| formula | space group | case | theory | remark | smallest-magnitude principal value of the ⁹¹Zr hyperfine tensor [MHz] | intermediate-magnitude principal value of the ⁹¹Zr hyperfine tensor [MHz] | ⁹¹Zr principal hyperfine coupling constant of largest magnitude [MHz] |
|---|---|---|---|---|---|---|---|
| HfZrO4 | Pc | La on Zr's site next to Ti on Hf's site, polar orthorhombic phase, Hf and Zr in alternate (001) planes, charge 0, spin 1/2, about C1 symmetry, nucleus: Zr with 7 O at 2.03 to 2.29 Å, 2.17 Å from the atom with the most spin | HSE06 | a lower, rearranged state exists; the isotropic part is numerically unsure by about 3 MHz; the isotropic part lacks core polarization | 12.2 | 13.6 | 13.9 |
| monoclinic ZrO2 | P21/c | F on O's site next to Mg on Zr's site, charge 0, spin 1/2, on the O site with 3 Zr at a mean 2.09 Å, about C1 symmetry, nucleus: Zr with 7 O at 2.03 to 2.26 Å, 2.2 Å from the atom with the most spin | HSE06 | this charge is never the stable one; the isotropic part is numerically unsure by about 3 MHz; the isotropic part lacks core polarization | 10.5 | 10.9 | 12.6 |